DFT results

Os on InAlP2(001) | r2SCAN with HSE06 band edges (remark: this method failed a lab check: a barrier's change between two contacts on one III–V crystal; this method failed a lab check: a barrier's change between two nitrides or other such compounds on Si or Ge) | electron barrier 1.07 eV | hole barrier 1.16 eV
Fm-3m lanthanum bismuthide (100) on top of C2/m HgCdO<sub>2</sub>(100) | r2SCAN+rVV10 (remark: this method failed a lab check: work of separation) | work of separation 1.33 J/m²
I4/mcm V5Si3(100) on Pnma SrCaGe(100) | r2SCAN+rVV10 | shortest distance across 2.52 Å | interface dipole 1.87 eV
Fm-3m lead sulfide (100) on top of Fd-3m germanium(110), lattice match 2 | r2SCAN+rVV10 | work of separation 0.777 J/m² | shortest distance across 2.30 Å | interface dipole -0.539 eV
Pnma iridium monosilicide (011) on top of I4<sub>1</sub>/a barium molybdate (101) | r2SCAN+rVV10 (remark: this method failed a lab check: work of separation) | work of separation 0.829 J/m²
P4/nmm lanthanum fluorosulfide (001) on top of F-43m ScAuSn(100) | r2SCAN+rVV10 | work of separation 0.732 J/m² | shortest distance across 2.52 Å | interface dipole -0.0660 eV
Si<sub>0.09375</sub>Ge<sub>0.90625</sub>–Hg<sub>0.1875</sub>Zn<sub>0.8125</sub>S<sub>0.6875</sub>Se<sub>0.125</sub>Te<sub>0.1875</sub> heterointerface, pseudomorphic on GaAs(110) | HSE06+SOC | hole barrier from the first layer into the second 1.33 eV | calculated first layer's gap 0.745 eV | calculated second layer's gap 1.84 eV
Pnma Bi2S3(100) on I-42d CuInSe2(110) | r2SCAN+rVV10 with HSE06 band edges | valence offset (film less substrate) -1.30 eV | conduction offset (film less substrate) -0.415 eV
Fm-3m copper(100)/Pca2<sub>1</sub> cobalt sulfarsenide (010) | r2SCAN+rVV10 with HSE06 band edges (remark: this method failed a lab check: a barrier's change between two metals on one substrate) | electron barrier 0.750 eV | hole barrier 1.03 eV
V6Ga2H in P-4m2 | DFT-r2SCAN | bulk modulus 130 GPa
I-42m Ag2ZnSnS4(001) on Ibam SiS2(010) | r2SCAN+rVV10 with HSE06 band edges | valence offset (film less substrate) 1.86 eV | conduction offset (film less substrate) -0.695 eV
P6<sub>3</sub>/mmc zirconium(10-11) on top of P6<sub>3</sub>/mmc molybdenum ditelluride (0001) | r2SCAN+rVV10 | shortest distance across 2.85 Å | interface dipole -0.518 eV
I4/mcm copper dialuminide (110) on top of R-3m Bi<sub>2</sub>Te<sub>2</sub>Se(0001) | r2SCAN+rVV10 | shortest distance across 2.85 Å | interface dipole 0.157 eV
Pnnm FeAs2(001) on Fm-3m HfO2(111) | r2SCAN+rVV10 with HSE06 band edges | valence offset (film less substrate) 2.73 eV | conduction offset (film less substrate) -1.38 eV
Ta(110) on ZrO2(−111) (baddeleyite structure) | r2SCAN+rVV10 with HSE06 band edges | electron barrier 1.30 eV
Fm-3m silver(100) on top of I4/mcm Ba<sub>3</sub>TiS<sub>5</sub>(001) | r2SCAN+rVV10 (remark: this method failed a lab check: work of separation) | work of separation 0.820 J/m²
In<sub>0.75</sub>Ga<sub>0.25</sub>As<sub>0.8125</sub>P<sub>0.1875</sub>–In<sub>0.375</sub>Ga<sub>0.625</sub>As<sub>0.8125</sub>P<sub>0.1875</sub> heterointerface, pseudomorphic on In<sub>0.5</sub>Al<sub>0.5</sub>As(001) | HSE06+SOC | electron barrier from the first layer into the second 0.133 eV | hole barrier from the first layer into the second -0.0153 eV | calculated first layer's gap 0.633 eV | calculated second layer's gap 0.751 eV
Fm-3m Al(111) on P63/mmc Pt2Si3(0001), fit 3 | r2SCAN+rVV10 | work of separation 2.62 J/m² | shortest distance across 2.45 Å | contact potential -0.228 eV
C2/m aluminum niobate (001) on top of Fm-3m lead sulfide (111) | r2SCAN+rVV10 | work of separation 0.229 J/m² | shortest distance across 2.97 Å | interface dipole -0.231 eV
R-3 zinc metagermanate (0001) on top of I4/mmm Sr<sub>4</sub>P<sub>2</sub>O(101) | r2SCAN+rVV10 | work of separation 1.98 J/m² | shortest distance across 2.29 Å | interface dipole 1.41 eV
ML gallium telluride contacted by silver(110) | r2SCAN+rVV10 with HSE06 band edges (remark: this method failed a lab check: a barrier's change between two contacts, against spectra) | electron barrier 0.386 eV | hole barrier 1.74 eV
Im-3m Na(100) on F-43m GaN(110) | r2SCAN+rVV10 | shortest distance across 2.27 Å | interface dipole -1.64 eV
film of Fe<sub>3</sub>Cd on amorphous zirconia | r2SCAN with HSE06 band edges (remark: a learned potential made the glass; doubtful) | hole barrier 3.99 eV
PbSn<sub>0.5</sub>Ti<sub>0.5</sub>O<sub>3</sub>–potassium tantalate heterointerface, pseudomorphic on SrSnO<sub>3</sub>(001) | a dielectric-dependent hybrid+SOC | hole barrier from the first layer into the second 0.733 eV | calculated first layer's gap 3.15 eV | calculated second layer's gap 3.66 eV
I4/mmm HfH2(112) on Ia-3 Sc2O3(100) | r2SCAN+rVV10 (remark: this method failed a lab check: work of separation) | work of separation 1.67 J/m²
Fddd scandium(III) sulfide (001) on top of Pn-3m cuprous oxide (110) | r2SCAN+rVV10 with HSE06 band edges | valence offset (film less substrate) -0.577 eV | conduction offset (film less substrate) -0.597 eV
Pmc2<sub>1</sub> AlInN<sub>2</sub>(010) [wurtzite (10-10)] on top of Pmn2<sub>1</sub> silver thioarsenate (110) | r2SCAN+rVV10 | work of separation 1.09 J/m² | shortest distance across 2.14 Å | interface dipole -0.424 eV
Fm-3m NbC(100) on C2/m AlNbO4(110) | r2SCAN+rVV10 (remark: this method failed a lab check: work of separation) | work of separation 0.913 J/m²
Pm-3m HoTl(110) on top of Fd-3m lanthanum zirconate (110) | r2SCAN+rVV10 | shortest distance across 2.18 Å | interface dipole 1.56 eV
P6<sub>3</sub>mc cadmium selenide (10-10) on top of C2/m indium germanate (111) | r2SCAN+rVV10 with HSE06 band edges | valence offset (film less substrate) 2.52 eV | conduction offset (film less substrate) 0.0955 eV
Fm-3m Pt(100) on Pca21 CoAsS(010) | r2SCAN+rVV10 with HSE06 band edges (remark: this method failed a lab check: a barrier's change between two metals on one substrate) | electron barrier 0.993 eV | hole barrier 0.792 eV
EuTi<sub>2</sub>Sb<sub>2</sub>O in No. 123 | DFT-r2SCAN | shear modulus 21 GPa | Young's modulus 58 GPa